Calculated properties

- InHOSe (P21/m): HSE06 calculated smallest direct gap 1.776 eV
- CaB2SiO6 (R-3): PET-MAD-S 1.6 (machine-learned potential) polycrystalline shear modulus in the Voigt-Reuss-Hill approximation 82.50 GPa, E_VRH 208.8 GPa, C11 382.6 GPa, C12 92.41 GPa, C13 78.76 GPa, C33 170.3 GPa
- ZnPd4La (Cmmm): HISS θD from elastic constants 264.5 K
- SnSrO3 (Imma), applied [010]–[100] shear of +1.5%: r²SCAN mean nearest-neighbour (NN) spacing 2.144 Å, minimum distance from Sr to its nearest neighbors 2.502 Å, longest Sr–X distance (X = first-shell neighbor) 2.666 Å
- Zn3CoN (P4/mmm): LDA (VWN) calculated electronic band gap 0.00 eV
- TlPN2 (Fd-3m): HSE06 calculated smallest direct gap 1.996 eV
- B2 GaCo, under uniaxial strain of -1% in the [001] direction: r²SCAN (remark: doubtful: the average over energy may be far from the value at the Fermi level itself, and can even change the other way) DOS within ~0.2 eV of EF 0.624 states/eV per atom, avg. Fermi velocity vF 2.649 10⁵ m/s
- Cu2Sn3Al (Fmm2): r²SCAN+SOC ΔEf 0.15 eV per atom